Calculated properties

With TASK, we obtain for the Si_C defect near the SiO2/4H-SiC interface, polar-face model 3 (3.0 Å into the 4H-SiC from interface 2, the C face, (000-1), of 4H-SiC against SiO2, at a site bonded to 4 Si) (remark: one site in one model; the same calculation in HSE06 missed its lab check) a Fermi level above the 4H-SiC VBM at which charge states +1 and 0 have equal formation energy of 0.18 eV.

With r²SCAN, we obtain for interstitial Ge in zinc-blende GaP (space group F-43m) (in the lowest form on its migration path) (remark: a rival form or path lies close; not checked against measurements) an algebraically smallest eigenvalue of Pij, the elastic dipole tensor, in the 0 charge state (positive if the crystal expands) of 6.6 eV, a middle principal value of the elastic dipole tensor Pij at q = 0 (positive = expands the crystal) of 13.1 eV and a P1 in the 0 charge state (elastic dipole principal values ordered P1 ≥ P2 ≥ P3, positive for dilatation of the crystal) of 24.1 eV.

Calculations on Si on Hf's site next to Sr on Hf's site in HfZrO4 (space group Pc) (an ordered alloy, in its lowest form at each charge) with HSE06 (remark: not checked against measurements) yield a lowest principal value of the defect elastic dipole, q = -2, Fermi energy at the valence-band maximum (expansion positive) of -0.5 eV, a P2 (principal elastic dipole components ordered P1 ≤ P2 ≤ P3, positive = expansive), q = -2, EF = E_VBM of 18.9 eV and a maximum eigenvalue of the elastic dipole tensor Pij for q = -2 and EF = E_VBM (positive = expansive) of 26.7 eV.

Calculations on the reaction In* + 3 F* + Htfac(g) → In vacancy + InF2(tfac)(g) + HF(g) (tfac = trifluoroacetylacetonate) at a top In atom (originally bonded to 6 F) on InF3(01-12) (1.17 nm² cell) with ωB97M-V//r²SCAN+rVV10 (remark: r2SCAN+rVV10 missed its lab check on which materials etch) yield an energy of the overall reaction per atom removed of 4.00 eV.

Calculations on an O atom (bonded to 3 Ga; 1.84 Å from the defect) at an O vacancy holding two H (charge +2; as one H on metal and a hydroxyl; the missing O was bonded to 3 Ga; nearest metals Ga at 1.9 Å, Ga at 2.3 Å, Ga at 2.5 Å, Ga at 2.7 Å and Ga at 2.9 Å) in amorphous Ga2O3 with LAK on r²SCAN geometries (remark: such values missed their lab check; a learned potential made the glass) yield a C_Q(¹⁷O) of 4.02 MHz.

With LC-ωPBE-D3(BJ)/SMD//B3LYP-D4, we obtain for NH2O⁻-induced splitting of SiH2(GeH3)-GeH3 (SiGe model cluster) at its Si–Ge bond under aqueous conditions (3 further explicit waters, etchant at 1 mol/L, associative path) (remark: this method missed its lab check; the change with temperature is unreliable; ωB97M-V's barriers for Ge and SiGe are far above those from measured etch rates) a lg(k/s⁻¹) per bond from Eyring theory at 80 °C and c(etchant) = 1 mol/L of 4.4.

Calculations on the bond-breaking step CH3NH* → CH3* + NH* on η2-CuAl(001) (b < c < a) terminated in Al/Cu with RPBE//rev-vdW-DF2 yield a forward barrier Ea,fwd, referenced to the adsorbed reactant of 2.25 eV.

With HSE06 on r²SCAN geometries, we obtain for an In atom (with a share of the trapped electrons; neighbours O at 2.06, 2.20, 2.25 and 2.38 Å; nearest metal In at 2.92 Å; 1.62 Å from the defect) at an O vacancy with one H 4.1 Å away (charge -1; as H on metal; the missing O was bonded to 3 In and 1 Ga; the metals nearest to the vacant site are In at 1.6 Å, In at 1.7 Å, In at 2.5 Å, In at 3.3 Å and In at 3.4 Å) in amorphous In-Ga-Zn oxide (In:Ga:Zn = 4:1:1) (remark: such values missed their lab check, which had only other elements; a learned potential made the glass; it may ionize in a larger cell; metals trap two of the electrons, and in HSE06 such forms are almost never as stable as charge +1) a ¹¹⁵In NMR quadrupolar coupling parameter C_Q of -285 MHz and an electric field gradient asymmetry parameter of 0.36.